Computed values

At the HSE06 level, Cs4CdTe3 (P42/mnm) shows a calculated bandgap of 2.35 eV.
According to r²SCAN, of the electrons alone, at long wavelengths, Sc6WO12 (R-3) has a linear birefringence of 0.050 and an index of refraction (n) of 2.194.
At the r²SCAN+U level, La$_2$Ni$_2$O$_5$ (C2/c) shows a maximum local magnetic moment of 1.62 Bohr magnetons, a saturation magnetisation μ_0M_s of 0.00 T and a FM stabilisation energy against the most favourable competing order of -25 meV per magnetic atom.
According to Boltzmann equation in PET-MAD, on a structure that the potential relaxed and DFT didn't, KPt$_2$S$_3$ (R$\bar{3}$m) (temperature: 300) has an average κ$_L$ at room temperature (MLIP, BTE) of 2.92 W/(m K), a maximum directional lattice thermal conductivity κ$_{lat}$ at room temperature (BTE with MLIP force constants) of 4.05 W/(m K), a smallest eigenvalue of κ$_{lat}$ (ML potential, phonon BTE, T = 300 K) of 0.65 W/(m K), a max/min LTC anisotropy at room temperature (MLIP-BTE) of 6.21, a κ$_L$,avg (300 K, isotopically pure, BTE, MLIP) of 2.94 W/(m K) and a mean relative phonon linewidth at room temperature (BTE, machine-learning potential) of 1.64 %.
At the r²SCAN+rVV10 level, EuBe$_8$As$_2$P$_4$ (Immm) shows a calculated bandgap of 0.00 eV.
At the r²SCAN level, CaSc$_4$O$_6$ (C2/m) shows an enthalpy of formation of -3.39 eV atom⁻¹.
At the r²SCAN level, RaO (P63/mmc) (temperature: 300) shows a highest principal lattice thermal conductivity (LTC) at room temperature from an r2SCAN phonon BTE calculation of 4.03 W/(m K), an isotopically pure average lattice thermal conductivity at room temperature (r2SCAN, BTE) of 3.61 W/(m K), a Γ$_{4ph}$/Γ$_{total}$ of heat-carrying phonons (r2SCAN, 300 K) of 12 %, a MFP below which phonons contribute 50% of κ$_{lat}$ at room temperature (r²SCAN, BTE) of 8.8 nm, a r2SCAN phonon thermal conductivity in the a direction at room temperature from Boltzmann transport theory of 3.39 W/(m K) and a component of the lattice thermal conductivity tensor along b at room temperature (DFT-r2SCAN, BTE) of 3.39 W/(m K).
According to r²SCAN, ScTiN2 (P63/mmc) has an enthalpy of formation of -1.97 eV atom⁻¹.